Within DFT (r2SCAN), Mn2CoB2 [P4/mbm] is found to have a L* value of 77, an a* (CIELAB colour) of 0.00, a CIE b* of 2 and a C*ab of 2.
Within DFT (r2SCAN), the gadolinium yttrium aluminum oxide Gd3YAl4O12 [Pm] is found to have a number of 3p electrons per aluminum atom in filled states of 0.7, a normalized first moment of the occupied Al 3p projected density of states about the VBM of -3.73 eV, a number of 2p electrons per oxygen atom in filled states of 5.0 and a normalized first moment of the occupied O 2p projected density of states about the VBM of -2.09 eV.
Within DFT (r2SCAN), La(OH)2Cl [Pnma] is found to have a calculated direct band gap of 5.09 eV.
BaFe(PO4)(OH) [P212121] was studied in r2SCAN+U, where its distance to the convex hull equals 7 meV atom⁻¹ and its mass density equals 4.56 g/cm³.